At the r2SCAN meta-GGA level, germanium dissolved at low concentration in rhombohedral Hf4N3 (space group R3m) shows a heat of solution of Ge of 1.16 eV, a heat of solution of Ge at saturation of 2.66 eV and a change of volume by one atom of Ge of 2.5 Å³. At the r2SCAN meta-GGA level, a dilute Ge solute in B19 MoIr (space group Pmma) shows a heat of solution of Ge of -0.14 eV, a heat of solution of Ge at saturation of 0.21 eV and a change of volume by one atom of Ge of 0.5 Å³. According to r2SCAN meta-GGA, germanium dissolved at low concentration in tetragonal ordered Hf0.5Zr0.5C (space group P4/mmm) has a heat of solution of Ge of 1.69 eV, a heat of solution of Ge at saturation of 2.80 eV and a change of volume by one atom of Ge of 13.3 Å³. According to r2SCAN meta-GGA, germanium dissolved at low concentration in monoclinic V2Nb2C3 (space group C2/m) has a heat of solution of Ge of 3.19 eV, a heat of solution of Ge at saturation of 4.12 eV and a change of volume by one atom of Ge of 10.1 Å³. At the r2SCAN meta-GGA level, germanium dissolved at low concentration in cubic PtCo7 (space group Fm-3m) shows a heat of solution of Ge of -0.06 eV, a heat of solution of Ge at saturation of 0.41 eV and a change of volume by one atom of Ge of 2.7 Å³. According to r2SCAN meta-GGA, germanium dissolved at low concentration in hexagonal Ru7B3 (space group P63mc) has a heat of solution of Ge of 0.53 eV, a heat of solution of Ge at saturation of 1.08 eV and a change of volume by one atom of Ge of 0.4 Å³. According to r2SCAN meta-GGA, germanium dissolved at low concentration in rhombohedral Ti5Ga2N3 (space group R-3m) has a heat of solution of Ge of -0.77 eV, a heat of solution of Ge at saturation of 0.08 eV and a change of volume by one atom of Ge of -1.6 Å³. According to r2SCAN meta-GGA, germanium dissolved at low concentration in tetragonal tungsten disilicide has a heat of solution of Ge of 0.35 eV, a heat of solution of Ge at saturation of 0.35 eV and a change of volume by one atom of Ge of 2.5 Å³. At the r2SCAN meta-GGA level, a dilute Ge solute in Ir2B (space group P63/mmc) shows a heat of solution of Ge of 1.09 eV, a heat of solution of Ge at saturation of 1.76 eV and a change of volume by one atom of Ge of 1.8 Å³. At the r2SCAN meta-GGA level, germanium dissolved at low concentration in trigonal AlCo2Si2 (space group P-3m1) shows a heat of solution of Ge of 0.58 eV, a heat of solution of Ge at saturation of 0.58 eV and a change of volume by one atom of Ge of 2.8 Å³. At the GGA-PBEsol level, a dilute Ge solute in Ti8N5 (space group P-4m2) shows a heat of solution of Ge of 2.33 eV, a heat of solution of Ge at saturation of 3.95 eV and a change of volume by one atom of Ge of 17.8 Å³.